With MACE-MPA-0 (machine-learned potential), we obtain for Pt3CoGeSi3 (space group Pm, #6) a shear modulus (VRH average) of 67.14 GPa, an isotropic Young's modulus in the Voigt–Reuss–Hill (VRH) scheme of 178.8 GPa, a Poisson's ratio ν_H in the Hill approximation of 0.331, a polycrystalline longitudinal sound velocity of 4.864 km s⁻¹, an aggregate shear-wave velocity V_S of 2.443 km s⁻¹ and a Debye temperature Θ_D from the average sound velocity of 332.4 K. Calculations on SnCu2Sr2Ge3 (space group Amm2, #38) with PET-OMAD-S (machine-learned potential) yield a shear modulus (VRH average) of 32.69 GPa, an isotropic Young's modulus in the Voigt–Reuss–Hill (VRH) scheme of 82.72 GPa, a Poisson's ratio ν_H in the Hill approximation of 0.265, a polycrystalline longitudinal sound velocity of 4.055 km s⁻¹, an aggregate shear-wave velocity V_S of 2.292 km s⁻¹ and a Debye temperature Θ_D from the average sound velocity of 273.7 K. With PET-OMat-S (machine-learned potential), we obtain for PdTa2 (space group I4/mcm, #140) a shear modulus (VRH average) of 68.03 GPa, an isotropic Young's modulus in the Voigt–Reuss–Hill (VRH) scheme of 183.6 GPa, an elastic stiffness constant C11 of 301.4 GPa, an elastic stiffness constant C12 of 176.9 GPa, an elastic stiffness constant C13 of 126.0 GPa and an elastic stiffness constant C33 of 371.6 GPa. With rev-vdW-DF2, we obtain for FeO4 (space group I-42m, #121) a shear modulus (VRH average) of 5.28 GPa, an isotropic Young's modulus in the Voigt–Reuss–Hill (VRH) scheme of 13.94 GPa, an elastic stiffness constant C11 of 27.54 GPa, an elastic stiffness constant C12 of 1.78 GPa and an elastic stiffness constant C13 of 8.04 GPa. Calculations on VMg3O4 (space group Cmmm, #65) with r2SCAN yield a shear modulus (VRH average) of 129.3 GPa, an isotropic Young's modulus in the Voigt–Reuss–Hill (VRH) scheme of 311.7 GPa, a Poisson's ratio ν_H in the Hill approximation of 0.205, a polycrystalline longitudinal sound velocity of 9.182 km s⁻¹, an aggregate shear-wave velocity V_S of 5.591 km s⁻¹ and a Debye temperature Θ_D from the average sound velocity of 870.5 K. Calculations on Pt4ScLa3 (space group P4/mmm, #123) (on the lattice of Ca3ScPt4) with r2SCAN yield a shear modulus (VRH average) of 27.26 GPa, an isotropic Young's modulus in the Voigt–Reuss–Hill (VRH) scheme of 77.42 GPa, an elastic stiffness constant C11 of 176.5 GPa, an elastic stiffness constant C12 of 140.2 GPa, an elastic stiffness constant C13 of 153.9 GPa and an elastic stiffness constant C33 of 229.7 GPa. Calculations on Mg2ScSbO6 (space group R3) with SevenNet-0 (machine-learned potential) yield a shear modulus (VRH average) of 78.42 GPa, an isotropic Young's modulus in the Voigt–Reuss–Hill (VRH) scheme of 201.3 GPa, an elastic stiffness constant C11 of 267.3 GPa, an elastic stiffness constant C12 of 113.6 GPa, an elastic stiffness constant C13 of 99.07 GPa and an elastic stiffness constant C33 of 239.0 GPa. With r2SCAN+D3(BJ), we obtain for CdB2C8N8 (space group P-3m1) a shear modulus (VRH average) of 6.45 GPa, an isotropic Young's modulus in the Voigt–Reuss–Hill (VRH) scheme of 17.33 GPa, an elastic stiffness constant C11 of 32.31 GPa, an elastic stiffness constant C12 of 17.60 GPa and an elastic stiffness constant C13 of 9.26 GPa. With r2SCAN, we obtain for CsMg3CdP3 (space group Pmm2) (on the lattice of CsMg3CdAs3) a shear modulus (VRH average) of 15.58 GPa, an isotropic Young's modulus in the Voigt–Reuss–Hill (VRH) scheme of 38.39 GPa, a Poisson's ratio ν_H in the Hill approximation of 0.232, a polycrystalline longitudinal sound velocity of 3.775 km s⁻¹ and an aggregate shear-wave velocity V_S of 2.230 km s⁻¹. Calculations on Mg2Ca6N (space group Fm-3m, #225) with PET-OMat-S (machine-learned potential) yield a shear modulus (VRH average) of 10.66 GPa, an isotropic Young's modulus in the Voigt–Reuss–Hill (VRH) scheme of 28.17 GPa, an elastic stiffness constant C11 of 31.95 GPa, an elastic stiffness constant C12 of 23.33 GPa, an elastic stiffness constant C44 of 19.22 GPa and a Poisson's ratio ν_H in the Hill approximation of 0.321. With MACE-MPA-0+D3(BJ) (machine-learned potential), we obtain for SnSi3O8 (space group C2, #5) a shear modulus (VRH average) of 23.93 GPa, an isotropic Young's modulus in the Voigt–Reuss–Hill (VRH) scheme of 44.93 GPa, a Poisson's ratio ν_H in the Hill approximation of -0.061, a polycrystalline longitudinal sound velocity of 3.867 km s⁻¹, an aggregate shear-wave velocity V_S of 2.812 km s⁻¹ and a Debye temperature Θ_D from the average sound velocity of 365.4 K. With r2SCAN, we obtain for LaFe2Sn (space group P63/mmc) (remark: doubtful) a shear modulus (VRH average) of 31.39 GPa, an isotropic Young's modulus in the Voigt–Reuss–Hill (VRH) scheme of 82.24 GPa, an elastic stiffness constant C11 of 156.8 GPa, an elastic stiffness constant C12 of 88.51 GPa, an elastic stiffness constant C13 of 29.94 GPa and an elastic stiffness constant C33 of 90.22 GPa. With rVV10, we obtain for CSe2 (space group C2/c, #15) a shear modulus (VRH average) of 4.17 GPa, an isotropic Young's modulus in the Voigt–Reuss–Hill (VRH) scheme of 10.89 GPa and a Poisson's ratio ν_H in the Hill approximation of 0.306. With SevenNet-0 (machine-learned potential), we obtain for Fe2LaBaO5 (space group P4/mmm, #123) a shear modulus (VRH average) of 39.42 GPa, an isotropic Young's modulus in the Voigt–Reuss–Hill (VRH) scheme of 105.7 GPa, an elastic stiffness constant C11 of 175.8 GPa, an elastic stiffness constant C12 of 131.0 GPa, an elastic stiffness constant C13 of 63.75 GPa and an elastic stiffness constant C33 of 149.5 GPa. With SevenNet-l3i5 (machine-learned potential), we obtain for Ni4N3 (space group I4/mmm, #139) a shear modulus (VRH average) of 42.74 GPa, an isotropic Young's modulus in the Voigt–Reuss–Hill (VRH) scheme of 120.4 GPa, an elastic stiffness constant C11 of 283.8 GPa, an elastic stiffness constant C12 of 208.0 GPa, an elastic stiffness constant C13 of 175.6 GPa and an elastic stiffness constant C33 of 283.0 GPa. Calculations on HgPbTe2 (space group C2/m, #12) with SevenNet-0 (machine-learned potential) yield a shear modulus (VRH average) of 10.52 GPa, an isotropic Young's modulus in the Voigt–Reuss–Hill (VRH) scheme of 27.34 GPa, a Poisson's ratio ν_H in the Hill approximation of 0.299, a polycrystalline longitudinal sound velocity of 2.146 km s⁻¹, an aggregate shear-wave velocity V_S of 1.149 km s⁻¹ and a Debye temperature Θ_D from the average sound velocity of 117.3 K. With PBEsol, we obtain for SnSi3 (space group P-4m2) a shear modulus (VRH average) of 45.97 GPa, an isotropic Young's modulus in the Voigt–Reuss–Hill (VRH) scheme of 114.7 GPa, an elastic stiffness constant C11 of 143.3 GPa, an elastic stiffness constant C12 of 30.43 GPa, an elastic stiffness constant C13 of 52.75 GPa and an elastic stiffness constant C33 of 122.0 GPa. With PET-OMat-S+D3(BJ) (machine-learned potential), we obtain for LiTaIrAl (space group F-43m) a shear modulus (VRH average) of 107.0 GPa, an isotropic Young's modulus in the Voigt–Reuss–Hill (VRH) scheme of 270.6 GPa, an elastic stiffness constant C11 of 282.5 GPa, an elastic stiffness constant C12 of 146.7 GPa, an elastic stiffness constant C44 of 145.0 GPa and a Poisson's ratio ν_H in the Hill approximation of 0.265. With SevenNet-l3i5 (machine-learned potential), we obtain for CrTi4CN4 (space group I4mm, #107) a shear modulus (VRH average) of 120.1 GPa, an isotropic Young's modulus in the Voigt–Reuss–Hill (VRH) scheme of 312.9 GPa, an elastic stiffness constant C11 of 420.5 GPa, an elastic stiffness constant C12 of 179.7 GPa, an elastic stiffness constant C13 of 182.2 GPa and an elastic stiffness constant C33 of 447.6 GPa. With PET-OMAD-S (machine-learned potential), we obtain for GaAgLa2 (space group Fm-3m, #225) a shear modulus (VRH average) of 6.57 GPa, an isotropic Young's modulus in the Voigt–Reuss–Hill (VRH) scheme of 18.93 GPa, an elastic stiffness constant C11 of 54.70 GPa, an elastic stiffness constant C12 of 53.32 GPa, an elastic stiffness constant C44 of 18.69 GPa and a Poisson's ratio ν_H in the Hill approximation of 0.441. With PBEsol, we obtain for ScLuGe2O7 (space group C2, #5) a shear modulus (VRH average) of 48.55 GPa, an isotropic Young's modulus in the Voigt–Reuss–Hill (VRH) scheme of 130.4 GPa, a Poisson's ratio ν_H in the Hill approximation of 0.343, a polycrystalline longitudinal sound velocity of 6.027 km s⁻¹ and an aggregate shear-wave velocity V_S of 2.949 km s⁻¹. With EAM (force field), we obtain for Pd3Co8 (space group C2/m, #12) a shear modulus (VRH average) of 55.34 GPa, an isotropic Young's modulus in the Voigt–Reuss–Hill (VRH) scheme of 150.3 GPa, a Poisson's ratio ν_H in the Hill approximation of 0.358, a polycrystalline longitudinal sound velocity of 5.089 km s⁻¹, an aggregate shear-wave velocity V_S of 2.393 km s⁻¹ and a Debye temperature Θ_D from the average sound velocity of 346.9 K. Calculations on FeHf5 (space group C2/m, #12) with SevenNet-l3i5 (machine-learned potential) yield a shear modulus (VRH average) of 25.20 GPa, an isotropic Young's modulus in the Voigt–Reuss–Hill (VRH) scheme of 70.26 GPa, a Poisson's ratio ν_H in the Hill approximation of 0.394, a polycrystalline longitudinal sound velocity of 3.341 km s⁻¹, an aggregate shear-wave velocity V_S of 1.397 km s⁻¹ and a Debye temperature Θ_D from the average sound velocity of 172.4 K. Calculations on ZrV2S4 (space group Cm) with MACE-MPA-0 (machine-learned potential) yield a shear modulus (VRH average) of 46.27 GPa, an isotropic Young's modulus in the Voigt–Reuss–Hill (VRH) scheme of 114.8 GPa, a Poisson's ratio ν_H in the Hill approximation of 0.240, a polycrystalline longitudinal sound velocity of 5.558 km s⁻¹, an aggregate shear-wave velocity V_S of 3.251 km s⁻¹ and a Debye temperature Θ_D from the average sound velocity of 414.1 K.